α-quartz silica, defect pair of Mg at the Si position and S at the O position, in the q = 0 charge state; r2SCAN (remark: such values missed their lab check); initial-state O 1s core-level shift ΔEB with respect to the perfect crystal for the atom at 3.4 Å from the defect centre: 0.58 eV; initial-state Si 2p core-level shift ΔEB with respect to the perfect crystal for the atom at 3.4 Å from the defect centre: -1.11 eV; initial-state O 1s core-level binding-energy shift relative to the perfect crystal (single atom 3.5 Å from the defect center, lower value of the 2 inequivalent sites at that distance): 0.25 eV; initial-state O 1s core-level binding energy shift relative to the pristine crystal for an atom 3.5 Å from the defect center (higher value of 2 inequivalent site types at that distance): 0.99 eV; initial-state O 1s core-level shift ΔEB with respect to the perfect crystal for the atom at 3.9 Å from the defect centre: 0.68 eV; initial-state O 1s core-level shift ΔEB with respect to the perfect crystal for the atom at 4.1 Å from the defect centre: -0.01 eV
Si2N2O in Cmc21, O on N's site next to O on N's site, charge -2; r2SCAN (remark: such values missed their lab check); initial-state O 1s core-level shift ΔEB with respect to the perfect crystal for the atom at 0.7 Å from the defect centre: -2.43 eV; initial-state O 1s core-level shift ΔEB with respect to the perfect crystal for the atom at 1.9 Å from the defect centre: -1.75 eV; initial-state N 1s core-level shift ΔEB with respect to the perfect crystal for the atom at 2.3 Å from the defect centre: -1.74 eV; initial-state O 1s core-level shift ΔEB with respect to the perfect crystal for the atom at 2.3 Å from the defect centre: -1.08 eV; initial-state N 1s core-level shift ΔEB with respect to the perfect crystal for the atom at 2.6 Å from the defect centre: -1.50 eV; initial-state O 1s core-level shift ΔEB with respect to the perfect crystal for the atom at 2.7 Å from the defect centre: -1.82 eV
monoclinic HfO2 in P21/c, Sn on Hf's site next to interstitial H, charge -1; r2SCAN (remark: such values missed their lab check); initial-state O 1s core-level shift ΔEB with respect to the perfect crystal for the atom at 0.4 Å from the defect centre: -0.08 eV; initial-state O 1s core-level shift ΔEB with respect to the perfect crystal for the atom at 2.4 Å from the defect centre: -0.34 eV; initial-state O 1s core-level binding-energy shift relative to the perfect crystal (single atom 2.5 Å from the defect center, lower value of the 2 inequivalent sites at that distance): -0.54 eV; initial-state O 1s core-level binding energy shift relative to the pristine crystal for an atom 2.5 Å from the defect center (higher value of 2 inequivalent site types at that distance): -0.47 eV; initial-state O 1s core-level shift ΔEB with respect to the perfect crystal for the atom at 2.8 Å from the defect centre: -0.20 eV; ΔEB(O 1s) relative to the perfect crystal (initial state, mean of 2 atoms 2.9 Å from the defect centre): -0.12 eV
InGaZnO₄ (IGZO) in P2/m, No. 10, defect pair of Hf at the In position and a native O interstitial, Ga and Zn arranged in rows, -1 charge state, on the O site bonded to 1 Zn at 1.98 Å and 3 In at 2.15–2.17 Å and the In site bonded to 6 O at 2.15–2.21 Å; r2SCAN (remark: such values missed their lab check); ΔEB(O 1s) relative to the perfect crystal (initial state, mean of 2 atoms 1.3 Å from the defect centre): -1.74 eV; initial-state O 1s core-level shift ΔEB with respect to the perfect crystal for the atom at 2.6 Å from the defect centre: -0.36 eV; initial-state O 1s core-level binding-energy shift relative to the perfect crystal (single atom 2.7 Å from the defect center, lower value of the 2 inequivalent sites at that distance): -0.51 eV; initial-state O 1s core-level binding energy shift relative to the pristine crystal for an atom 2.7 Å from the defect center (higher value of 2 inequivalent site types at that distance): -0.37 eV; ΔEB(O 1s) relative to the perfect crystal (initial state, mean of 2 atoms 2.8 Å from the defect centre): -0.46 eV; initial-state O 1s core-level shift ΔEB with respect to the perfect crystal for the atom at 3.1 Å from the defect centre: 0.02 eV
β-Ga2O3 in C2/m, Mg on Ga's site next to a vacancy of O, charge +1, on the O site with 4 Ga at 1.87 to 2.08 Å and the Ga site with 6 O at 1.94 to 2.08 Å; r2SCAN (remark: such values missed their lab check); ΔEB(O 1s) relative to the perfect crystal (initial state, mean of 2 atoms 2.1 Å from the defect centre): 0.25 eV; ΔEB(O 1s) relative to the perfect crystal (initial state, mean of 2 atoms 2.2 Å from the defect centre): -0.34 eV; initial-state O 1s core-level shift ΔEB with respect to the perfect crystal for the atom at 2.9 Å from the defect centre: 0.77 eV; initial-state O 1s core-level shift ΔEB with respect to the perfect crystal for the atom at 3.0 Å from the defect centre: -0.46 eV; initial-state ΔEB(O 1s) w.r.t. perfect crystal (avg. of 2 atoms at r = 3.7 Å from defect center, lower-valued of 2 site types at this r): 0.38 eV; average initial-state O 1s core-level shift (CLS, binding-energy scale) from pristine bulk for 2 atoms in the shell 3.7 Å from the defect center, higher in value of the shell's 2 environments: 0.49 eV
sapphire (alumina), defect pair of C at the O position and an interstitial H atom, in the q = -1 charge state; r2SCAN (remark: such values missed their lab check); initial-state O 1s core-level shift ΔEB with respect to the perfect crystal for the atom at 2.3 Å from the defect centre: -0.52 eV; initial-state O 1s core-level binding-energy shift relative to the perfect crystal (single atom 2.5 Å from the defect center, lower value of the 2 inequivalent sites at that distance): -0.59 eV; initial-state O 1s core-level binding energy shift relative to the pristine crystal for an atom 2.5 Å from the defect center (higher value of 2 inequivalent site types at that distance): -0.49 eV; initial-state O 1s core-level shift ΔEB with respect to the perfect crystal for the atom at 2.6 Å from the defect centre: -0.79 eV; initial-state O 1s core-level binding-energy shift relative to the perfect crystal (single atom 2.7 Å from the defect center, lower value of the 2 inequivalent sites at that distance): -0.77 eV; initial-state O 1s core-level binding energy shift relative to the pristine crystal for an atom 2.7 Å from the defect center (higher value of 2 inequivalent site types at that distance): -0.50 eV
ordered Hf₀.₅Zr₀.₅O₂ in Pc, No. 7, defect pair of C at the O position and an interstitial H atom, polar o-phase, (001) planes stacked Hf/Zr/Hf/Zr, q = -3, O site with 2 × d(Hf–O) of 2.13–2.25 Å and 2 × d(Zr–O) of 2.13–2.26 Å; r2SCAN (remark: such values missed their lab check); initial-state O 1s core-level binding-energy shift relative to the perfect crystal (single atom 2.1 Å from the defect center, lower value of the 2 inequivalent sites at that distance): -0.63 eV; initial-state O 1s core-level binding energy shift relative to the pristine crystal for an atom 2.1 Å from the defect center (higher value of 2 inequivalent site types at that distance): -0.42 eV; initial-state O 1s core-level shift ΔEB with respect to the perfect crystal for the atom at 2.4 Å from the defect centre: -0.53 eV; initial-state O 1s core-level shift ΔEB with respect to the perfect crystal for the atom at 2.9 Å from the defect centre: -0.35 eV; initial-state O 1s core-level shift ΔEB with respect to the perfect crystal for the atom at 3.0 Å from the defect centre: -0.32 eV; initial-state O 1s core-level shift ΔEB with respect to the perfect crystal for the atom at 3.5 Å from the defect centre: -0.58 eV
baddeleyite (zirconia), native O interstitial, in the q = -2 charge state; r2SCAN (remark: such values missed their lab check); initial-state O 1s core-level shift ΔEB with respect to the perfect crystal for the atom at 2.7 Å from the defect centre: -0.25 eV; initial-state O 1s core-level binding-energy shift relative to the perfect crystal (single atom 3.0 Å from the defect center, lower value of the 2 inequivalent sites at that distance): -0.35 eV; initial-state O 1s core-level binding energy shift relative to the pristine crystal for an atom 3.0 Å from the defect center (higher value of 2 inequivalent site types at that distance): -0.29 eV; initial-state O 1s core-level shift ΔEB with respect to the perfect crystal for the atom at 3.1 Å from the defect centre: -0.24 eV; initial-state O 1s core-level shift ΔEB with respect to the perfect crystal for the atom at 4.2 Å from the defect centre: -0.47 eV; initial-state O 1s core-level shift ΔEB with respect to the perfect crystal for the atom at 4.5 Å from the defect centre: -0.58 eV